First-principles data

- orthorhombic CdSeO3 [No. 62]: derived from HSE06, and from the study of self-trapping (r2SCAN+rVV10, with the carrier's self-interaction removed), with any spin-orbit correction calculated band gap (including any spin-orbit correction) minus the self-trapped hole level depth 3.41 eV
- KCd(CO3)F [P-6c2]: derived from HSE06, and from the study of self-trapping (r2SCAN+rVV10, with the carrier's self-interaction removed), with any spin-orbit correction calculated band gap (including any spin-orbit correction) minus the self-trapped hole level depth 2.73 eV
- Zn2TaN3 [Pmc21]: derived from HSE06, and from the study of self-trapping (r2SCAN+rVV10, with the carrier's self-interaction removed), with any spin-orbit correction calculated band gap (including any spin-orbit correction) minus the self-trapped hole level depth 1.50 eV
- RbKCO3 [P21/c]: derived from HSE06, and from the study of self-trapping (r2SCAN, with the carrier's self-interaction removed), with any spin-orbit correction calculated band gap (including any spin-orbit correction) minus the self-trapped hole level depth 3.61 eV
- RbPbAsO4 [P21/m]: derived from HSE06, and from the study of self-trapping (r2SCAN, with the carrier's self-interaction removed), with any spin-orbit correction calculated band gap (including any spin-orbit correction) minus the self-trapped hole level depth 2.75 eV
- tetragonal ZnCN2 [No. 122]: derived from HSE06, and from the study of self-trapping (r2SCAN+rVV10, with the carrier's self-interaction removed), with any spin-orbit correction calculated band gap (including any spin-orbit correction) minus the self-trapped hole level depth 4.02 eV
- cubic BaSnO3: derived from HSE06, and from the study of self-trapping (r2SCAN, with the carrier's self-interaction removed), with any spin-orbit correction calculated band gap (including any spin-orbit correction) minus the self-trapped hole level depth 1.65 eV
- defect chalcopyrite ZnGa2S4 [No. 82]: derived from HSE06, and from the study of self-trapping (r2SCAN, with the carrier's self-interaction removed), with any spin-orbit correction calculated band gap (including any spin-orbit correction) minus the self-trapped hole level depth 2.80 eV
- monoclinic WTeO6 [No. 14]: derived from HSE06, and from the study of self-trapping (r2SCAN+rVV10, with the carrier's self-interaction removed), with any spin-orbit correction calculated band gap (including any spin-orbit correction) minus the self-trapped hole level depth 1.71 eV
- monoclinic Sc2GeO5 [No. 15]: derived from HSE06, and from the study of self-trapping (r2SCAN, with the carrier's self-interaction removed), with any spin-orbit correction calculated band gap (including any spin-orbit correction) minus the self-trapped hole level depth 3.63 eV
- monoclinic InNbO4 [No. 13]: derived from HSE06, and from the study of self-trapping (r2SCAN, with the carrier's self-interaction removed), with any spin-orbit correction calculated band gap (including any spin-orbit correction) minus the self-trapped hole level depth 3.13 eV
- trigonal Sc4In2O9 [No. 165]: derived from HSE06, and from the study of self-trapping (r2SCAN, with the carrier's self-interaction removed), with any spin-orbit correction calculated band gap (including any spin-orbit correction) minus the self-trapped hole level depth 4.05 eV
- rhombohedral Sc3IrO6 [No. 148]: derived from HSE06, and from the study of self-trapping (r2SCAN, with the carrier's self-interaction removed), with any spin-orbit correction calculated band gap (including any spin-orbit correction) minus the self-trapped hole level depth 2.57 eV
- Sr3B2S6 [C2/c]: derived from HSE06, and from the study of self-trapping (r2SCAN, with the carrier's self-interaction removed), with any spin-orbit correction calculated band gap (including any spin-orbit correction) minus the self-trapped hole level depth 2.33 eV
- monoclinic TmYO2(O2) [No. 8]: derived from HSE06, and from the study of self-trapping (r2SCAN, with the carrier's self-interaction removed), with any spin-orbit correction (remark: 4f levels left out) calculated band gap (including any spin-orbit correction) minus the self-trapped hole level depth 3.78 eV
- corundum-type Mg4Nb2O9: derived from HSE06, and from the study of self-trapping (r2SCAN, with the carrier's self-interaction removed), with any spin-orbit correction calculated band gap (including any spin-orbit correction) minus the self-trapped hole level depth 3.21 eV
- RbSH [P21/m]: derived from HSE06, and from the study of self-trapping (r2SCAN+rVV10, with the carrier's self-interaction removed), with any spin-orbit correction calculated band gap (including any spin-orbit correction) minus the self-trapped hole level depth 1.99 eV
- Y3BiS6 [P21/m]: derived from HSE06, and from the study of self-trapping (r2SCAN, with the carrier's self-interaction removed), with any spin-orbit correction calculated band gap (including any spin-orbit correction) minus the self-trapped hole level depth 0.81 eV
- monoclinic Sr6Y2Al4O15 [No. 5]: derived from HSE06, and from the study of self-trapping (r2SCAN, with the carrier's self-interaction removed), with any spin-orbit correction calculated band gap (including any spin-orbit correction) minus the self-trapped hole level depth 3.32 eV
- rutile GeO2 [No. 136]: derived from HSE06, and from the study of self-trapping (r2SCAN+rVV10, with the carrier's self-interaction removed), with any spin-orbit correction calculated band gap (including any spin-orbit correction) minus the self-trapped hole level depth 3.13 eV
- defect chalcopyrite CdGa2S4 [I-4]: derived from HSE06, and from the study of self-trapping (r2SCAN, with the carrier's self-interaction removed), with any spin-orbit correction calculated band gap (including any spin-orbit correction) minus the self-trapped hole level depth 2.27 eV
- Mg2TeO5 [Cmcm]: derived from HSE06, and from the study of self-trapping (r2SCAN, with the carrier's self-interaction removed), with any spin-orbit correction calculated band gap (including any spin-orbit correction) minus the self-trapped hole level depth 1.95 eV
- InTaO4 [C2/m]: derived from HSE06, and from the study of self-trapping (r2SCAN, with the carrier's self-interaction removed), with any spin-orbit correction calculated band gap (including any spin-orbit correction) minus the self-trapped hole level depth 3.33 eV
- M'-DyTaO4: derived from HSE06, and from the study of self-trapping (r2SCAN, with the carrier's self-interaction removed), with any spin-orbit correction (remark: 4f levels left out) calculated band gap (including any spin-orbit correction) minus the self-trapped hole level depth 3.80 eV
- tetragonal PrPO4 [No. 141]: derived from HSE06, and from the study of self-trapping (r2SCAN, with the carrier's self-interaction removed), with any spin-orbit correction (remark: 4f levels left out) calculated band gap (including any spin-orbit correction) minus the self-trapped hole level depth 5.58 eV
- YS2 [C2/m]: derived from HSE06, and from the study of self-trapping (r2SCAN, with the carrier's self-interaction removed), with any spin-orbit correction calculated band gap (including any spin-orbit correction) minus the self-trapped hole level depth 2.17 eV
- tetragonal SnGeO4 [No. 113]: derived from HSE06, and from the study of self-trapping (r2SCAN, with the carrier's self-interaction removed), with any spin-orbit correction calculated band gap (including any spin-orbit correction) minus the self-trapped hole level depth 1.72 eV
- orthorhombic BaMg2O3 [No. 36]: derived from HSE06, and from the study of self-trapping (r2SCAN, with the carrier's self-interaction removed), with any spin-orbit correction calculated band gap (including any spin-orbit correction) minus the self-trapped hole level depth 3.58 eV
- GePN3 [Cc]: derived from HSE06, and from the study of self-trapping (r2SCAN, with the carrier's self-interaction removed), with any spin-orbit correction calculated band gap (including any spin-orbit correction) minus the self-trapped hole level depth 4.09 eV
- orthorhombic BiTaO4: derived from HSE06, and from the study of self-trapping (r2SCAN, with the carrier's self-interaction removed), with any spin-orbit correction calculated band gap (including any spin-orbit correction) minus the self-trapped hole level depth 2.72 eV